Simulation summary

r²SCAN run on low-density a-InGaZnO4 (ρ = 5.53 g/cm³), In atom (bonded to 5 O; 3.64 Å from the defect) at interstitial H (charge +1; as a hydroxyl; nearest metals Ga at 2.3 Å, Zn at 2.6 Å, Zn at 2.9 Å, Zn at 3.6 Å and Zn at 3.6 Å) (remark: such values missed their lab check, which had only other elements; a learned potential made the glass; includes a lasting rearrangement of the glass) finished: ¹¹⁵In NMR quadrupolar coupling parameter C_Q = 175 MHz, asymmetry ηQ of the quadrupole coupling tensor = 0.53